Co_Hf in zircon-type hafnium(IV) silicate (charge 0, spin 5/2, about Cs symmetry) was studied in DD-PBE0 on HSE06 geometries, where its total spin population on the Co atoms equals 3.27 electrons, its total spin population on the Hf atoms equals -0.01 electrons, its total spin population on the O atoms equals 1.73 electrons and its total spin population on the Si atoms equals 0.01 electrons. Within PBEsol on HSE06 geometries, Co_Ge in tetragonal germanium(IV) oxide (charge -2, spin 3/2, about D2h symmetry) is found to have a total spin population on the Co atoms of 2.55 electrons, a total spin population on the Ge atoms of 0.03 electrons and a total spin population on the O atoms of 0.42 electrons.